According to HSE06, the sodium bismuth fluoride Na$_2$BiF$_6$ in P4$_2$/mnm, no. 136 has a magnitude of the largest Bi magnetic moment within atomic spheres of 0.15 μ_B and a magnitude of the largest F magnetic moment within atomic spheres of 0.12 μ_B.

At the r²SCAN with HSE06 band edges level, a vanadium-on-Al substitution in theta-alumina (atomic position 4i: 0.34, 0, 0.18) (remark: further charges may be stable) shows a zero-phonon line energy E$_{ZPL}$ for capture of an electron by the defect with charge +1 of 3.99 eV, a d$_{FC}$ (electron capture, initial charge state +1) of 1.09 eV, a mean energy of the phonons coupled to electron capture by a center of charge +1 of 96 meV, an E$_{em}$ (radiative e⁻ capture, initial charge +1) of 2.89 eV and a PL FWHM (300 K, electron capture, initial charge +1) of 0.78 eV.

At the r²SCAN+SOC level, Cr2Ni5Rh2 in C2/m shows a MAE per unit volume of 0.79 MJ/m³ and a MCA energy of 0.26 meV per magnetic atom.

According to r²SCAN+rVV10 shifted to the HSE06 gap, C18H8B2N4O4 in P-1 has a real refractive index (589 nm) of 1.64.

According to PBEsol, MnPd5 in P-62m has a ρ(300 K) of 14.0 μΩ·cm.

At the G₀W₀@PBE level, chalcopyrite CuGaS2 in I-42d (on the r2SCAN structure) shows a theoretical E$_g$ of 2.08 eV. Measurements on CuGaS2 (I-42d) find a band gap of 2.54 eV (chalcopyrite, single crystal, 10 K, A-exciton series limit, E parallel c, exciton reflectivity spectra).

At the r²SCAN shifted to the HSE06 gap level, AgCd(SO4)2 in C2/m shows an α at 589 nm (direct transitions only) of 20 per μm.

According to r²SCAN+SOC, Fe$_2$Pt intermetallic in Immm, no. 71 has an iron orbital moment m$_{orb}$ for S ∥ a of 0.056 μ_B, a local orbital moment on Fe for spin quantisation along the c axis of 0.054 μ_B and a local orbital moment on Pt for spin quantisation along the c axis of 0.091 μ_B.

At the r2SCAN level, Mg$_2$Pt$_2$Al intermetallic in Immm, no. 71 shows a visible transmittance T$_{vis}$ at a film thickness of 10 nm of 45 %.

According to r²SCAN+U, NiCaP4O12 in C2/c (300 K) has a median free path ℓ of the phonons that carry heat of 19 nm and a median lifetime of heat-carrying phonons of 6.8 ps.

According to r²SCAN+SOC, NiPd9Pt2 in P4/mmm has a MAE per unit volume of 0.80 MJ/m³, a MCA energy of 0.88 meV per magnetic atom, an anisotropy field of 5.9 T, a magnetic hardness parameter √(K/(μ₀M_s²)) of 2.92 and a theoretical maximum energy product of 23 kJ/m³.

At the r²SCAN with HSE06 band edges level, S on Cl's site in Ca2VO4Cl in Pbcm (in the growth that favours it most) shows an E$_f$(q = 0, E$_F$ = E$_{VBM}$) of 1.20 eV.

At the HSE06 level, an interstitial H atom in marcasite-type iron diselenide in Pnnm, no. 58 shows an ε(+/-) − E$_v$ of 1.08 eV and an E$_c$ − ε(+/-) of 0.51 eV.

At the G₀W₀@PBE level, Cu3PS4 in Pmn21 (on the r2SCAN structure) shows a theoretical E$_g$ of 2.15 eV.

According to r2SCAN, the lanthanum silver gold nitride La$_4$AgAuN in Cmcm, no. 63 has a V$_{zz}$ at the Au nucleus of 35.7 ×10²¹ V/m², an asymmetry parameter of the electric field gradient at Au of 0.04, an Au quadrupolar coupling constant C$_Q$ (absolute value) of 473 MHz and an Au NQR frequency ν$_{NQR}$ (highest line) of 236 MHz.

At the r2SCAN level, the 193Ir Mössbauer spectrum of Y$_5$RuIr$_2$ intermetallic in Pbam, no. 55 shows a quadrupole splitting (QS) at the Ir site of -1.11 mm/s, a V$_{zz}$ at the Ir nucleus of -7.11 ×10²¹ V/m² and an asymmetry parameter of the electric field gradient at Ir of 0.23.

According to r2SCAN, the 193Ir Mössbauer spectrum of La6IrZn5 in Cmmm has a quadrupole splitting (QS) at the Ir site of -1.38 mm/s, a V$_{zz}$ at the Ir nucleus of -7.88 ×10²¹ V/m² and an asymmetry parameter of the electric field gradient at Ir of 0.95.

At the HSE06 level, an Al-on-Ge substitution in rhombohedral germanium telluride shows a 0–0 transition energy for hole capture starting from charge state -1 of 0.37 eV, a structural relaxation energy after a defect of charge -1 captures a hole of 0.09 eV, a luminescence band maximum for radiative capture of a hole by the defect with charge -1 of 0.28 eV and a FWHM at 300 K of the luminescence from hole capture by a centre of charge -1 of 0.16 eV.

According to HSE06+SOC, electrons in Sr$_3$Ge$_2$N$_2$ in P2$_1$/m, no. 11 has a thermoelectric power at 900 K and a carrier density of 1e+18 cm⁻³ of -9 μV/K, a thermoelectric power at 900 K and a carrier density of 1e+19 cm⁻³ of -9 μV/K and a thermoelectric power at 900 K and a carrier density of 1e+21 cm⁻³ of -5 μV/K.

At the r²SCAN+SOC level, Ti$_5$Fe$_4$Ag intermetallic in P4/mmm, no. 123 shows a MAE per unit volume of -0.16 MJ/m³ and a MCA energy of -0.034 meV per magnetic atom.

According to r²SCAN shifted to the HSE06 gap, SrPtIO6 in P312 has a theoretical absorption onset relative to the band gap of 0.05 eV, a direct absorption onset at α = 10 μm⁻¹ of 1.39 eV, an α at 589 nm (direct transitions only) of 11 per μm and a η$_{max}$ of an ideal 0.5 μm thick solar cell (direct transitions only) of 20.3 %.

At the r2SCAN level, Pb$_3$Zn$_3$(TeO$_6$)(PO$_4$)$_2$ in P321, no. 150 shows a root-mean-square displacement of lead along the c axis at 298 K of 0.107 Å, an rms vibrational amplitude of lead in a direction perpendicular to c at 298 K of 0.111 Å, a root-mean-square displacement of zinc along the c axis at 298 K of 0.082 Å, an rms vibrational amplitude of zinc in a direction perpendicular to c at 298 K of 0.094 Å, a root-mean-square displacement of phosphorus along the c axis at 298 K of 0.079 Å and an rms vibrational amplitude of phosphorus in a direction perpendicular to c at 298 K of 0.085 Å.

At the r²SCAN+rVV10 level, SrYAuTe$_2$S in Cmcm, no. 63 shows a V$_{zz}$ at the Au nucleus of -2.82 ×10²¹ V/m², an asymmetry parameter of the electric field gradient at Au of 0.08, an Au quadrupolar coupling constant C$_Q$ (absolute value) of 37.3 MHz and an Au NQR frequency ν$_{NQR}$ (highest line) of 18.7 MHz.

At the r2SCAN level, Zr$_2$CrPt$_9$ intermetallic in P4/mmm, no. 123 shows a V$_{zz}$ at the Cr nucleus of -2.14 ×10²¹ V/m² and an asymmetry parameter of the electric field gradient at Cr of 0.00.

At the r2SCAN level, the radium americium tantalum oxide Ra$_2$AmTaO$_6$ in R-3, no. 148 shows an effective DOS N$_v$ (T = 300 K) of 2.6e+20 per cm³, a ΔE to next VB (same spin) of 0.00 eV and an absolute energy difference between the majority- and minority-spin VBMs of 2.40 eV.

According to r²SCAN+rVV10 with HSE06 band edges, orthorhombic AlInN$_2$(010) [wurtzite (10-10)] on cubic lead telluride (100) (remark: this method missed its lab check) has an electron barrier from the substrate into the film of 0.90 eV.

According to r2SCAN, the 197Au Mössbauer spectrum of CsK2AuO2 in Pnma has a quadrupole splitting (QS) at the Au site of -6.16 mm/s, a V$_{zz}$ at the Au nucleus of -58.1 ×10²¹ V/m² and an asymmetry parameter of the electric field gradient at Au of 0.00.

According to r²SCAN+SOC, Mn2RuSn in I-4m2 has a MAE per unit volume of 0.14 MJ/m³ and a MCA energy of 0.027 meV per magnetic atom.

At the r²SCAN+SOC level, SrCoN in P42/mmc shows a MAE per unit volume of 1.11 MJ/m³ and a MCA energy of 0.35 meV per magnetic atom.

At the HSE06 level, the nickel zirconium bromide NiZr$_6$Br$_{15}$ in Im-3m, no. 229 shows a theoretical E$_g$ of 0.26 eV.

According to r2SCAN, the 193Ir Mössbauer spectrum of W3Ni2Ir2 in Cmmm has a quadrupole splitting (QS) at the Ir site of -0.64 mm/s, a V$_{zz}$ at the Ir nucleus of -3.64 ×10²¹ V/m² and an asymmetry parameter of the electric field gradient at Ir of 0.96.

At the HSE06+SOC level, holes in BaAuSe3 in P21/m shows a thermoelectric power at 300 K and a carrier density of 1e+18 cm⁻³ of 0 μV/K, a thermoelectric power at 300 K and a carrier density of 1e+19 cm⁻³ of 0 μV/K, a thermoelectric power at 300 K and a carrier density of 1e+20 cm⁻³ of 0 μV/K and a thermoelectric power at 300 K and a carrier density of 1e+21 cm⁻³ of -4 μV/K.